1. hexagonal In2CuS4 (P6_3mc): PBEsol+D3(BJ) density of states within about 0.4 eV of the Fermi level 0.480 states/eV per atom, largest spin moment on one atom 0.000 μB
2. La2GaAl2Sn (P-6m2), P-6m2 order with 62% unlike pairs: DFT (PBEsol) density of states within about 0.4 eV of the Fermi level 0.472 states/eV per atom, energy relative to the P-6m2 order with 25% unlike pairs -18.32 meV/atom
3. Al3Sb2As (Cmcm), +2.4% uniaxial strain along [001], other dimensions held: r2SCAN meta-GGA density of states within about 0.4 eV of the Fermi level 0.323 states/eV per atom, energy relative to the unstrained cell 4.644 meV/atom, uniaxial stress, positive in tension 2.710 GPa
4. hexagonal GaB2N3 (P-6m2), in the AlB2N3 lattice: r2SCAN+rVV10 density of states within about 0.4 eV of the Fermi level 0.170 states/eV per atom
5. TiNbCu4Al2 (P4/mmm): MS0 density of states within about 0.4 eV of the Fermi level 0.496 states/eV per atom, spin polarisation near the Fermi level 5.35 %, largest spin moment on one atom 0.739 μB
6. tetragonal AuNiPd6 (P4/mmm), in the ferromagnetic phase: mBEEF density of states within about 0.4 eV of the Fermi level 0.977 states/eV per atom, spin polarisation near the Fermi level -40.43 %, largest spin moment on one atom 1.146 μB
7. monoclinic BiGaSe2 (C2/c): DFT (PBEsol) density of states within about 0.4 eV of the Fermi level 0.178 states/eV per atom
8. trigonal OsMoKO6 (P-31c): N12 density of states within about 0.4 eV of the Fermi level 0.370 states/eV per atom, spin polarisation near the Fermi level 17.34 %, largest spin moment on one atom 1.562 μB
9. tetragonal Ag3CdTi4Zr4 (I4mm): rVV10 density of states within about 0.4 eV of the Fermi level 0.986 states/eV per atom
10. monoclinic Sc3SbTe2 (C2/c): r2SCAN meta-GGA density of states within about 0.4 eV of the Fermi level 0.632 states/eV per atom, energy relative to the Immm order -0.897 meV/atom
11. rhombohedral WCoY2O6 (R-3), ↑↓↑↓ spin stacking of (0001) planes: DFT (PBEsol) density of states within about 0.4 eV of the Fermi level 0.402 states/eV per atom, spin polarisation near the Fermi level 40.55 %, largest spin moment on one atom 1.891 μB, energy relative to the ferromagnetic start -19.54 meV per Co atom
12. orthorhombic Li4Y3Ge4 (Immm): vdW-DF2 density of states within about 0.4 eV of the Fermi level 0.255 states/eV per atom